r2SCAN-D4//ωB97X-D3(BJ) gives gaseous Ru(allyl)I(CO)2 (name: (allyl)dicarbonyliodoruthenium) (remark: not checked against measurements) a vertical IP of 7.87 eV, an adiabatic ionisation energy of 7.81 eV and an adiabatic electron affinity EA_ad of 2.11 eV.
PBE0-D3(BJ)//ωB97X-D3(BJ) predicts that gaseous MgH2 (name: magnesium dihydride) (remark: not checked against measurements) has a vertical IP of 9.57 eV and a first adiabatic ionization energy (cation fragmented but still loosely held together) of 7.32 eV.
B2GP-PLYP-D3(BJ)//ωB97X-D3(BJ) gives gaseous BH (name: boron monohydride) a vertical IP of 9.52 eV and an adiabatic ionisation energy of 9.51 eV.
ωB97M-V//ωB97X-D3(BJ) predicts that gaseous Ru(EtCp)Et(CO) (name: carbonyl(ethyl)(ethylcyclopentadienyl)ruthenium) (remark: not checked against measurements) has a vertical IP of 7.41 eV, an adiabatic ionisation energy of 6.90 eV, an adiabatic EA (anion rearranges during geometry optimization) of 0.67 eV and an anion vertical detachment energy (after anion rearrangement) of 1.68 eV.
r2SCAN-D4//ωB97X-D3(BJ) gives gaseous Pd(allyl)H (name: (allyl)hydridopalladium) (remark: not checked against measurements) a vertical IP of 8.28 eV, an IP_ad (cation rearranges during geometry optimization) of 7.06 eV, an electron affinity (vertical) of 0.62 eV, an adiabatic electron affinity EA_ad of 0.95 eV and a VDE of the anion of 1.30 eV.
r2SCAN-D4//ωB97X-D3(BJ) gives gaseous HfCp(OMe) (name: (cyclopentadienyl)(methoxo)hafnium) (remark: not checked against measurements) a vertical IP of 6.37 eV, an adiabatic ionisation energy of 5.77 eV, an electron affinity (vertical) of 0.29 eV, an adiabatic electron affinity EA_ad of 0.34 eV and a VDE of the anion of 0.33 eV.
PBE0-D3(BJ)//ωB97X-D3(BJ) predicts that gaseous TaFCl4 (name: tetrachlorofluorotantalum) (remark: not checked against measurements) has a vertical IP of 11.22 eV, an adiabatic ionisation energy of 10.32 eV, an electron affinity (vertical) of 1.83 eV, an adiabatic electron affinity EA_ad of 2.42 eV and a VDE of the anion of 2.77 eV.
r2SCAN-D4//ωB97X-D3(BJ) gives gaseous InBr2 (name: indium dibromide) (remark: not checked against measurements) a vertical IP of 8.76 eV, an adiabatic ionisation energy of 7.93 eV, an electron affinity (vertical) of 2.59 eV, an adiabatic electron affinity EA_ad of 3.19 eV and a VDE of the anion of 3.50 eV.